DFT results

reaction N2H4* → 2 NH2* on Ru(10-15) precovered with 0.6 cymene per nm², 1.69 nm² cell, cymene: p-cymene by r2SCAN+rVV10//rev-vdW-DF2 (remark: the same calculation in rev-vdW-DF2 missed its lab check on clean surfaces' barriers; the search may have missed a lower arrangement of the layer; any barrier to entering the layer is left out) → apparent activation energy relative to the gas-phase reactant -1.48 eV
Cp loss from adsorbed molybdenocene dihydride, MoH2Cp2* → MoH2(Cp)* + (Cp)*, on H-precovered Mo(321) (10.8 H per nm²), 1.67 nm² of surface per periodic cell by rev-vdW-DF2 (remark: this method missed its lab check on clean surfaces' barriers) → apparent activation energy relative to the gas-phase reactant -3.11 eV, transition-state energy relative to that on the clean surface, both referenced to the gas phase 1.43 eV